DFT results

According to PBEsol, the band of the symmetric Si-C stretch of CH3 bonded to Si (mixed with the wag of NH2 bonded to Al; one mode per cell) at the reacting site after the step N-H* + SiMe3(NMe2) → N-SiMe3* + HNMe2 on NH$_{2}$/H-terminated AlN(10$\bar{1}$0) (one NH$_{2}$ on each surface Al, one H on each surface N) (simulation cell of 0.9 nm²) (remark: the product may have lower forms) has a mean internuclear distance r of the bonds taking part in the stretch of 1.884 Å. According to PBEsol, the band of the O-H stretch of OH bonded to Hf and Si (one mode per cell) at the reacting site after the step Hf-O-H* + SiCl4 → Hf-O-SiCl3* + HCl (earlier: HfCl4 binds at O-H and loses Cl as HCl, then H2O replaces the grafted group's Cl with OH, releasing HCl (three times)) on α-cristobalite SiO2(101) with 4.9 single silanols per nm² (1.6 nm² cell) (remark: the product may have lower forms) has a mean internuclear distance r of the bonds taking part in the stretch of 0.982 Å.